Q: What does HSE06 give for the indium nitride InN in No. 186?
A: The calculated lowest direct bandgap is 0.56 eV and the calculated band gap with SOC is 0.56 eV.
In the lab, InN (phase not stated) shows a band gap of 0.7 eV (approximate, revised value). In the lab, InN (wurtzite, P63mc) shows a band gap of 0.7 eV (298 K, approximate).

Q: What does r2SCAN+rVV10 give for CdIn6SnP8 in F-43m?
A: The ΔH$_f$ is -0.3 eV/atom.

Task: estimate the r2SCAN+rVV10 result for Bi$_{15}$AuO$_8$F$_{32}$ in No. 1.
Answer: magnetic moment 0.0 μ_B/atom

Task: estimate the r²SCAN result for a (100)-oriented surface of tantalum oxide Ta$_2$O$_5$ in No. 12.
Answer: γ$_{surf}$ 0.8 J/m^2

Task: estimate the r2SCAN+rVV10 result for CsWMoO$_6$F in No. 1.
Answer: ΔH$_f$ -2.4 eV/atom

Task: estimate the r2SCAN+rVV10 result for a (010)-oriented surface of Ta$_2$FeCoSiSb in No. 31 (no spin).
Answer: γ$_{surf}$ 2.4 J/m^2

Q: What does r2SCAN+rVV10 give for a (112)-oriented surface of thallium tungsten oxide Tl$_2$WO$_4$ in No. 19?
A: The γ$_{surf}$ is 0.4 J/m^2.

Q: What does r²SCAN give for a (10$\bar{1}$6)-oriented surface of 4H-GaAs in No. 186?
A: The γ$_{surf}$ is 0.8 J/m^2.
Experimentally, GaAs (F-43m) has a surface energy of 0.73 J/m² (single crystal, (110) face, indentation bend fracture).